First-principles data

| Crystal | Space group | lab value | Functional | Result |
|---|---|---|---|---|
| FeLiO$_8$W$_2$ | C2/c | density 7.15 g/cm³ (X-ray density) | r2SCAN+U | density 7.11 g/cm³; energy above competing phases -20 meV/atom |
| F$_{12}$Fe$_3$K$_4$ | R$\bar{3}$m | - | HSE06 | formation energy -2.82 eV/atom |
| HT-Br$_6$InLi$_3$ | - | - | a fit to the RPA's screening (on r2SCAN's bands) | inverse range of the screening 1.19 Å⁻¹ |
| Br$_6$ReTl$_2$ | I4/m | - | r2SCAN+rVV10 | net magnetic moment 0.00 μB/atom |
| Cr$_2$HgSSe$_3$ | Imm2 | - | r2SCAN fit to orders, mean field | mean-field Curie temperature by the fit to orders 307 K |
| chalcopyrite magnesium silicon diphosphide | - | density 2.296 g/cm³ (chalcopyrite, X-ray) | r2SCAN+rVV10 | density 2.30 g/cm³; energy above competing phases -77 meV/atom; cohesive energy 3.96 eV/atom |
| Bi$_4$Ca$_5$Ra | P$\bar{3}$m1 | - | HSE06 | computed least direct gap 1.27 eV |
| cubic argentous oxide | - | formation enthalpy -30.6 kJ/mol (298 K) | HSE06 | formation energy -0.06 eV/atom |
| titanium(IV) oxide(B) | C2/m | TiO2 (phase not stated): formation enthalpy -938.7 kJ/mol (298 K) | r2SCAN | formation energy -3.33 eV/atom |
| ScMgTl | P63/mmc | - | r2SCAN | shear modulus 41 GPa; Young's modulus 101 GPa |
| LaCo8BeSi4 | I4/mcm | - | r2SCAN | formation energy -0.42 eV/atom |
| V3O7 | P21/m | V3O7 (C2/c): formation enthalpy -2327.9 kJ/mol (298 K) | r2SCAN+U | formation energy -2.27 eV/atom |